Calculations on titanium aluminum carbide 312 MAX phase (uniaxial strain ε = +2% along [11-20]) with PET-MAD-S 1.6 (machine-learned potential) yield a cell volume per atom of 12.9 Å^3/atom.
With PBE, we obtain for Ti2SiGe3 (C222) (+2% biaxial strain in the (001) plane, other dimensions held) a calculated band-gap energy of 0.00 eV.
Calculations on Li2TaNbO6 (R3) (+3% uniaxial strain along [1-100]) with HSE06@PBE yield a calculated direct gap Eg,dir of 5.371 eV.
Calculations on Ga4PN3 (P-43m) (at 15 GPa) with PBE yield a cell volume per atom of 12.6 Å^3/atom.